According to WC, CrIr2Ge (Fm-3m) has a density of states within about 0.2 eV of the Fermi energy of 0.743 states/eV per atom, an avg. Fermi velocity vF of 2.338 10⁵ m/s, a spin polarisation near the Fermi level of 72.76 % and a highest spin magnetic moment among all atomic sites of 2.681 Bohr magnetons.
According to HSE06, tetragonal Hf5MnCo4 (P4/mmm, tetragonal) has a density of states within about 0.2 eV of the Fermi energy of 0.337 states/eV per atom, a spin polarisation near the Fermi level of 52.17 % and a highest spin magnetic moment among all atomic sites of 1.665 Bohr magnetons.